DFT results

Compound  Symmetry  System  Functional  Remark  Result
cubic diamond (C)  -  Fe interstitial  HSE06  further charges may be stable  emission width at 300 K (hole capture at charge -1) 0.25 eV
BCoO3  #167  substitutional Cl impurity at the O site  r2SCAN with HSE06 band edges  -  emission width at 300 K (hole capture at charge 0) 0.27 eV